First-principles data

crystal; case; functional; remark; monolayer thickness (top atom of the uncoated surface to top atom of the molecules, excluding H) [angstrom]
bare (0001) surface of α-Al₂O₃; ordered monolayer of the phosphonic acid C4H11O3P (R-PO(OH)2 → RPO3H* + H*, R = butyl, H* on a surface anion), Γ = 2.56 molecules nm⁻², 1/cell; rev-vdW-DF2; "this kind of calculation missed its lab check; protons moved, so the layer isn't quite the equation's product; includes a rearrangement of the surface"; 7.5
bare Mo(110); ordered monolayer of the thiol C10H5F17S (R-SH → RS* + ½ H2, R = 1H,1H,2H,2H-perfluorodecyl), 2.38 molecules per nm², 1 per cell; rev-vdW-DF2; this kind of calculation missed its lab check; 11.1
pristine (100) face of TiN; ordered monolayer of the phosphonic acid C12H27O3P (R-PO(OH)2 → RPO3* + H2, R = dodecyl), Γ = 4.48 molecules nm⁻², 2/cell; rev-vdW-DF2; this kind of calculation missed its lab check; 14.9
bare (1̄11)-oriented monoclinic ZrO₂ surface; ordered monolayer of the thiol C12H10S (R-SH → RS* + H*, R = biphenyl-4-yl, H* on a surface anion), Γ = 4.51 molecules nm⁻², 2/cell; rev-vdW-DF2; "this kind of calculation missed its lab check; protons moved, so the layer isn't quite the equation's product"; 9.3
bare Ni(111); ordered monolayer of the thiol C4H10S (R-SH → RS* + ½ H2, R = butyl), 3.85 molecules per nm², 1 per cell; rev-vdW-DF2; this kind of calculation missed its lab check; 4.9
pristine Ru(0001); ordered monolayer of the phosphonic acid C12H11O3P (R-PO(OH)2 → RPO3H* + ½ H2, R = biphenyl-4-yl), Γ = 3.17 molecules nm⁻², 1/cell; rev-vdW-DF2; this kind of calculation missed its lab check; 9.7
pristine Cu(111); ordered monolayer of the sulfonic acid C4H10O3S (R-SO3H → RSO3* + ½ H2, R = butyl), Γ = 3.64 molecules nm⁻², 1/cell; rev-vdW-DF2; this kind of calculation missed its lab check; 6.5
bare (1̄11)-oriented monoclinic HfO₂ surface; ordered monolayer of the thiol C6H5F9S (R-SH → RS* + H*, R = 1H,1H,2H,2H-perfluorohexyl, H* on a surface anion), Γ = 2.29 molecules nm⁻², 1/cell; rev-vdW-DF2; this kind of calculation missed its lab check; 6.5
bare Co(0001); ordered monolayer of the alkyne C14H26 (R-C≡CH → RCC* + ½ H2, R = dodecyl), 5.44 molecules per nm², 2 per cell; rev-vdW-DF2; this kind of calculation missed its lab check; 15.8
bare (001)-oriented monoclinic WO₃ surface; ordered monolayer of the thiol C4H10S (R-SH → RS* + H*, R = butyl, H* on a surface anion), Γ = 1.84 molecules nm⁻², 1/cell; rev-vdW-DF2; "this kind of calculation missed its lab check; protons moved, so the layer isn't quite the equation's product"; 2.1
pristine W(110); ordered monolayer of the amine C8H19N (R-NH2 → RNH2*, R = octyl), Γ = 3.54 molecules nm⁻², 1/cell; rev-vdW-DF2; this kind of calculation missed its lab check; 8.4
pristine (111) face of Cu₂O; ordered monolayer of the phosphonic acid C2H7O3P (R-PO(OH)2 → RPO3H* + H*, R = ethyl, H* on a surface anion), Γ = 3.23 molecules nm⁻², 1/cell; rev-vdW-DF2; "this kind of calculation missed its lab check; a non-stoichiometric surface may be more stable; includes a rearrangement of the surface"; 4.1
H:Si(100)-(2×1) with one Si–H bond per dimer atom; ordered monolayer of the alkene C12H7F17 (Si-H* + R-CH=CH2 → Si-CH2CH2R*, R = 1H,1H,2H,2H-perfluorodecyl), Γ = 2.26 molecules nm⁻², 2/cell; rev-vdW-DF2; this kind of calculation missed its lab check; 10.7
pristine Ir(111); ordered monolayer of the thiol C8H18S (R-SH → RS* + ½ H2, R = octyl), Γ = 4.49 molecules nm⁻², 2/cell; rev-vdW-DF2; this kind of calculation missed its lab check; 10.1
α-cristobalite SiO2(101) with 4.9 single silanols per nm²; ordered monolayer of the silanetriol C11H26O3Si (O-H* + R-Si(OH)3 → O-Si(OH)2R* + H2O, R = undecyl), 4.9 molecules per nm², 2 per cell; rev-vdW-DF2; "this kind of calculation missed its lab check; the silanes aren't cross-linked"; 14.1
4H-SiC(0001), with one OH on each top Si atom; ordered monolayer of the aminosilane C22H49NSi (O-H* + R-SiMe2(NMe2) → O-SiMe2R* + HNMe2, R = octadecyl), Γ = 3.05 molecules nm⁻², 1/cell; rev-vdW-DF2; "this kind of calculation missed its lab check; on the hexagonally stacked one of this polytype's two terraces"; 16.5